Calculated properties

Task: estimate the HSE06 hybrid DFT result for the (100) surface of Ta3W2Mo3 in Immm (8.0 Å film).
Answer: density of electronic states g(E) within roughly 0.2 eV on either side of the Fermi level 0.641 states/eV per atom

Task: estimate the SCAN+rVV10 result for the (100) facet of Pt-Cu compound Pt3Cu4 in #12 (10.4 Å thick).
Answer: density of electronic states g(E) within roughly 0.2 eV on either side of the Fermi level 0.609 states/eV per atom

Q: What does PBEsol+SOC give for the (110) surface of MgCoAs in Pnma (5.0 Å film)?
A: The density of electronic states g(E) within roughly 0.2 eV on either side of the Fermi level is 0.722 states/eV per atom, the highest spin moment of any atom is 1.362 μ_B and the highest atom-resolved orbital moment m_L in absolute value is 0.083 μ_B.

Task: estimate the HSEsol result for the (10-10) surface of ZrPd4Al3 in R-3m (5.0 Å film).
Answer: density of electronic states g(E) within roughly 0.2 eV on either side of the Fermi level 0.298 states/eV per atom